gas-phase dissociative ionization e⁻ + Ni(MeCp)(allyl) → Ni(MeCp) + allyl⁺ + 2 e⁻ by B2GP-PLYP-D3(BJ)//ωB97X-D3(BJ) (remark: not checked against measurements) => thermochemical threshold energy at 0 K 11.44 eV
gas-phase EI fragmentation pathway GeH(SiH₃) + e⁻ → Ge(SiH₃) + H⁺ + 2e⁻ by CCSD(T)//ωB97X-D3(BJ) (remark: not checked against measurements) => thermochemical threshold energy at 0 K 16.50 eV